At the PET-OMat-S (machine-learned potential) level, tetragonal Co3PtNi2(001) surface (I41/amd, #141) (d_slab = 5.3 Å) shows a specific surface energy of 2.5 J/m².
At the r²SCAN level, orthorhombic silver sesquioxide(110) surface (Fdd2, #43) (d_slab = 8.1 Å) shows a specific surface energy of 1.0 J/m².
According to rev-vdW-DF2, trigonal TaAlSi(0001) surface (P3212, #153) (d_slab = 9.0 Å) (remark: doubtful: it includes the strain energy of another functional's geometry) has a specific surface energy of 2.2 J/m².
At the r2SCAN+SOC level, the (11-20) surface of Nb4V2Mo3 (P-3m1) (9.0 Å film) shows a specific surface energy of 2.6 J/m².
According to PET-OMat-S (machine-learned potential), monoclinic CaNi2In2(010) surface (C2/m, #12) (d_slab = 7.9 Å) has a specific surface energy of 0.9 J/m².
According to LDA, orthorhombic Hg3STe2(010) surface (Cmc21, #36) (d_slab = 11.5 Å) (remark: doubtful: it includes the strain energy of another functional's geometry) has a specific surface energy of 0.2 J/m².
According to PET-MAD-S 1.6 (machine-learned potential), monoclinic SrPt2InSb(100) surface (P21/m, #11) (d_slab = 9.4 Å) has a specific surface energy of 0.8 J/m².
According to HISS, L21 HfPd2Sn(110) surface (d_slab = 4.6 Å) (remark: doubtful: it includes the strain energy of another functional's geometry) has a specific surface energy of 1.5 J/m².
According to PET-OMat-S (machine-learned potential), the (010) surface of Ca5S4Se (C2/m) (8.0 Å film) has a specific surface energy of 0.8 J/m².
According to HSE06, tetragonal Ti4CO(110) surface (I41md, #109) (d_slab = 9.9 Å) (remark: doubtful: it includes the strain energy of another functional's geometry) has a specific surface energy of 2.9 J/m².
According to r²SCAN, orthorhombic Fr2Te3(110) surface (Cmc21, #36) (d_slab = 6.9 Å) has a specific surface energy of 0.1 J/m².
According to optB88-vdW, trigonal PtCu4Ga(11-20) surface (P-3m1, #164) (d_slab = 4.1 Å) (remark: doubtful: it includes the strain energy of another functional's geometry) has a specific surface energy of 1.5 J/m².
At the PBEsol level, rhombohedral Ga4AlP5(11-20) surface (R3m, #160) (d_slab = 7.7 Å) shows a specific surface energy of 0.9 J/m².
At the HSE06 level, tetragonal Hf2WSi2(100) surface (P4/mbm, #127) (d_slab = 16.5 Å) (remark: doubtful: it includes the strain energy of another functional's geometry) shows a specific surface energy of 2.8 J/m².
According to MS0, orthorhombic Mg2CdS2Se(010) surface (Cmc21, #36) (d_slab = 10.7 Å) (remark: doubtful: it includes the strain energy of another functional's geometry) has a specific surface energy of 0.5 J/m².
At the MACE-MPA-0 (machine-learned potential) level, tetragonal LaRuGe3(100) surface (I4mm, #107) (d_slab = 4.4 Å) shows a specific surface energy of 1.0 J/m².
At the r²SCAN level, orthorhombic Ga4AlPSb4(100) surface (Imm2, #44) (d_slab = 4.2 Å) shows a specific surface energy of 0.5 J/m².
At the r2SCAN+D4 level, monoclinic BeHg4Te5(010) surface (Cm, #8) (d_slab = 4.5 Å) (remark: doubtful: it includes the strain energy of another functional's geometry) shows a specific surface energy of 0.2 J/m².
At the PBEsol level, tetragonal Zr5Ru4Ni(110) surface (P4/mmm, #123) (d_slab = 9.1 Å) shows a specific surface energy of 2.1 J/m².
According to PBEsol, tetragonal Ti6CBi2(101) surface (I4/mmm, #139) (d_slab = 19.4 Å) has a specific surface energy of 1.3 J/m².
According to HISS, tetragonal Ta5W(110) surface (P4/mmm, #123) (d_slab = 6.9 Å) (remark: doubtful: it includes the strain energy of another functional's geometry) has a specific surface energy of 3.0 J/m².
At the PET-OMat-S (machine-learned potential) level, orthorhombic NiTi(010) surface (Pnma, #62) (d_slab = 8.1 Å) shows a specific surface energy of 2.1 J/m².
According to HSE12s, the (10-10) surface of ZrV2 (P63/mmc) (13.4 Å film) (remark: doubtful: it includes the strain energy of another functional's geometry) has a specific surface energy of 1.9 J/m².
According to PET-OMAD-S (machine-learned potential), the (101) surface of Ta2Pt (I4/mmm) (13.7 Å film) has a specific surface energy of 2.7 J/m².